r²SCAN+D3(BJ)-ATM run on LaPS in Pnma, Si substituting for P, 1 in 8 (remark: doubtful: the moment doesn't fit the electron count, so bands are partly filled on this k-mesh) finished: total spin magnetic moment of the cell = 0.875 μB, largest atomic spin magnetic moment = 0.153 μB
r²SCAN run on W2Fe3Al2 in R3m, Mn_Fe center (site 1 of 3), 1-in-12 replacement (remark: doubtful) finished: total spin magnetic moment of the cell = 1 μB, largest atomic spin magnetic moment = 1.665 μB
PBEsol+SOC run on Mg3CdZn2S6 in Cm, Bi_Mg center (site 1 of 3), 1-in-9 replacement (remark: doubtful: the moment doesn't fit the electron count, so bands are partly filled on this k-mesh) finished: total spin magnetic moment of the cell = 0.900 μB, largest atomic spin magnetic moment = 0.270 μB, largest absolute orbital contribution to an atom's magnetic moment = 0.098 μB
HSE06 run on Mg3Cd2ZnS6 in P3m1, Al_Zn center, 1-in-4 replacement (remark: doubtful) finished: total spin magnetic moment of the cell = 0.000 μB, largest atomic spin magnetic moment = 0.000 μB
HISS run on RuI3 in P63/mcm, Co_Ru center, 1-in-6 replacement finished: total spin magnetic moment of the cell = 1 μB, largest atomic spin magnetic moment = 0.887 μB
LDA run on Mn3GeSn2 in P6/mmm, Mg_Sn center, 1-in-12 replacement (remark: doubtful) finished: total spin magnetic moment of the cell = 39.99 μB
r²SCAN run on Ba2BiTaO6 in R-3, Rh substituting for Ta, 1 in 4 finished: total spin magnetic moment of the cell = 2 μB, largest atomic spin magnetic moment = 1.089 μB
r²SCAN run on MgZn2WO6 in R3, H_i× center, 40-atom simulation cell (remark: doubtful) finished: total spin magnetic moment of the cell = 1 μB, largest atomic spin magnetic moment = 0.425 μB
r²SCAN+rVV10 run on Cd2Mn3O8 in C2/m, S_O center (site 1 of 3), 1-in-16 replacement (remark: not the ground state) finished: total spin magnetic moment of the cell = 18 μB, largest atomic spin magnetic moment = 2.728 μB
PBEsol run on UMnO4 in Imma, Cu_Mn center, 1-in-4 replacement finished: total spin magnetic moment of the cell = 14 μB, largest atomic spin magnetic moment = 3.945 μB
r²SCAN run on Cd2HgZnTe4 in P-42m, Mn substituting for Zn, 1 in 4 finished: total spin magnetic moment of the cell = 5 μB, largest atomic spin magnetic moment = 4.508 μB
PBEsol run on ordered Cd0.375Zn0.625S0.75Te0.25 in P3m1, P_S center (site 2 of 6), 1-in-18 replacement (remark: doubtful) finished: total spin magnetic moment of the cell = 0.190 μB, largest atomic spin magnetic moment = 0.038 μB